Calculated properties

## SrPd2Si2, (100) film, about 8 Å thick, with Pt for the outermost Pd
HISS+SOC results
density of states N(E) averaged over approximately EF ± 0.2 eV: 0.324 states/eV per atom

## tetragonal PdCu₂ [I4/mmm, tetragonal], (001) surface plane, d_slab = 17.8 Å
DFT-LDA results
density of states N(E) averaged over approximately EF ± 0.2 eV: 0.315 states/eV per atom

## tetragonal Hf₃Zn₂In [P4/mmm, tetragonal], (110) surface plane, d_slab = 8.5 Å
r2SCAN meta-GGA results
density of states N(E) averaged over approximately EF ± 0.2 eV: 0.858 states/eV per atom

## orthorhombic CoPt₃Ni₂ [Cmmm, orthorhombic], (010) surface plane, d_slab = 17.0 Å
GGA-PBEsol results
density of states N(E) averaged over approximately EF ± 0.2 eV: 1.302 states/eV per atom
spin polarization around the Fermi energy: -49.80 %
maximum site-projected spin moment: 2.087 Bohr magnetons

## monoclinic Ti₈Ir₂Ga [C2/m, monoclinic], (100) surface plane, d_slab = 11.3 Å
r2SCAN meta-GGA results
density of states N(E) averaged over approximately EF ± 0.2 eV: 1.050 states/eV per atom

## LaSi, (001) thin film, thickness ≈ 12 Å, Y substituted for the outermost La
GGA-PBEsol results
density of states N(E) averaged over approximately EF ± 0.2 eV: 0.932 states/eV per atom

## CaCu₂Al, (112̄0) thin film, thickness ≈ 10 Å, Sn substituted for the outermost Al
SCAN+rVV10 results
density of states N(E) averaged over approximately EF ± 0.2 eV: 0.405 states/eV per atom

## tetragonal TiCo₈ [I4/mmm, tetragonal], (110) surface plane, d_slab = 10.5 Å
r2SCAN meta-GGA results
remark: doubtful
density of states N(E) averaged over approximately EF ± 0.2 eV: 0.779 states/eV per atom
spin polarization around the Fermi energy: -57.73 %
maximum site-projected spin moment: 1.883 Bohr magnetons

## monoclinic Mg₂GaAl₂ [P2/m, monoclinic], (001) surface plane, d_slab = 20.7 Å
HSE06 hybrid DFT results
density of states N(E) averaged over approximately EF ± 0.2 eV: 0.345 states/eV per atom

## tetragonal Ti₄VGe₃ [I4/mcm, tetragonal], (101) surface plane, d_slab = 6.6 Å
HSE06 hybrid DFT results
density of states N(E) averaged over approximately EF ± 0.2 eV: 0.522 states/eV per atom

## cubic VRuIrGa [F4̄3m, cubic], (110) surface plane, d_slab = 6.4 Å
r2SCAN meta-GGA results
density of states N(E) averaged over approximately EF ± 0.2 eV: 0.501 states/eV per atom
maximum site-projected spin moment: 0.000 Bohr magnetons

## Ti₃In₃Al₂, (101̄0) thin film, slab thickness of about 13 Å, indexed in the ordered cell, Al atoms nearest the surface replaced with Ga
GGA-PBEsol results
density of states N(E) averaged over approximately EF ± 0.2 eV: 0.749 states/eV per atom

## Mg₄Y₃Cu₂, (001) thin film, thickness ≈ 8 Å, indices referred to the ordered cell
r2SCAN meta-GGA results
density of states N(E) averaged over approximately EF ± 0.2 eV: 0.673 states/eV per atom

## monoclinic Ba₂Zn₂Al [C2/m, monoclinic]
HSE06 hybrid DFT results
density of states N(E) averaged over approximately EF ± 0.2 eV: 0.674 states/eV per atom

## LaRuNAs [P4/nmm], (100) surface, 6.1 Å film
GGA-PBEsol results
density of states N(E) averaged over approximately EF ± 0.2 eV: 0.583 states/eV per atom

## tetragonal LaNiGeN [P4/nmm, tetragonal]
r2SCAN meta-GGA results
density of states N(E) averaged over approximately EF ± 0.2 eV: 0.482 states/eV per atom

## VSnO4 [I41md], (100) surface, 9.8 Å film
r2SCAN meta-GGA results
density of states N(E) averaged over approximately EF ± 0.2 eV: 0.155 states/eV per atom
spin polarization around the Fermi energy: 99.98 %
maximum site-projected spin moment: 1.436 Bohr magnetons

## monoclinic InAu₂SnBi [C2/m, monoclinic], (001) surface plane, d_slab = 8.1 Å
r2SCAN meta-GGA results
density of states N(E) averaged over approximately EF ± 0.2 eV: 0.350 states/eV per atom

## Mg2TiAu3 [P4/mmm], (110) surface, 8.9 Å film
MS-PBEl results
density of states N(E) averaged over approximately EF ± 0.2 eV: 0.556 states/eV per atom
maximum site-projected spin moment: 1.152 Bohr magnetons

## NbPt4Pd2 [C2/m], (110) surface, 10.7 Å film
r2SCAN+SOC results
density of states N(E) averaged over approximately EF ± 0.2 eV: 0.660 states/eV per atom

## TaMoN2 [P-6m2], (11-20) surface, 4.3 Å film
BEEF-vdW results
density of states N(E) averaged over approximately EF ± 0.2 eV: 0.568 states/eV per atom

## Co2PdNi [P-6m2], (11-20) surface, 7.7 Å film
rMS-RPBEl results
density of states N(E) averaged over approximately EF ± 0.2 eV: 0.870 states/eV per atom
spin polarization around the Fermi energy: -69.48 %
maximum site-projected spin moment: 2.044 Bohr magnetons

## VCo2Si3 [R3m]
r2SCAN-L results
density of states N(E) averaged over approximately EF ± 0.2 eV: 0.445 states/eV per atom

## tetragonal Sc₅SnBi₄ [I4/m, tetragonal], (001) surface plane, d_slab = 8.9 Å
r2SCAN meta-GGA results
density of states N(E) averaged over approximately EF ± 0.2 eV: 0.403 states/eV per atom

## orthorhombic Au₄Si [C222₁, orthorhombic], (110) surface plane, d_slab = 14.0 Å
mBEEF results
remark: doubtful
density of states N(E) averaged over approximately EF ± 0.2 eV: 0.166 states/eV per atom

## TaCu5, (101) film, about 10 Å thick ({301} on the underlying tetragonal axes), with Pt for the outermost Cu
rev-vdW-DF2 results
density of states N(E) averaged over approximately EF ± 0.2 eV: 0.488 states/eV per atom

## LaPd4In2 [I4/mmm], (101) surface, 4.4 Å film
OFR2 results
density of states N(E) averaged over approximately EF ± 0.2 eV: 0.609 states/eV per atom

## tetragonal ZrPdIn₂ [P4/mmm, tetragonal]
MVS results
density of states N(E) averaged over approximately EF ± 0.2 eV: 0.382 states/eV per atom
average band velocity magnitude at EF: 6.074 10⁵ m/s

## Y6AsSb5 [C2/m], (010) surface, 6.4 Å film
GGA-PBEsol results
density of states N(E) averaged over approximately EF ± 0.2 eV: 0.555 states/eV per atom

## rhombohedral LaAuCu₂ [R3m, rhombohedral], (112̄0) surface plane, d_slab = 4.3 Å
r2SCAN meta-GGA results
density of states N(E) averaged over approximately EF ± 0.2 eV: 0.524 states/eV per atom

## TaSn3S2Se6 [P2/m], sheet, 1 layer
r2SCAN+D3(BJ) results
density of states N(E) averaged over approximately EF ± 0.2 eV: 0.142 states/eV per atom

## rhombohedral Nb₃W₄ [R3̄m, rhombohedral], (0001) surface plane, d_slab = 12.9 Å
mBEEF results
density of states N(E) averaged over approximately EF ± 0.2 eV: 0.713 states/eV per atom